* In3Al2AsSb4 (space group R3m), +2% biaxial strain in the (10-10) plane: DFT-PBEsol strain normal to the (10-10) plane -1.530 %